DFT results

formula	space group	case	method	result
YMg3Si2	No. 191	-	PET-OMat-S (machine-learned potential)	shear modulus (VRH average) 33.46 GPa; isotropic Young's modulus in the Voigt–Reuss–Hill (VRH) scheme 84.50 GPa; elastic stiffness c11 88.95 GPa; elastic stiffness c12 34.93 GPa; elastic stiffness c13 42.15 GPa; elastic stiffness c33 128.3 GPa
MgZnO2	No. 166	ε_biax = +0.75% in the (0001) plane	rigid-ion Morse (force field)	mean atomic volume 9.4 A^3/atom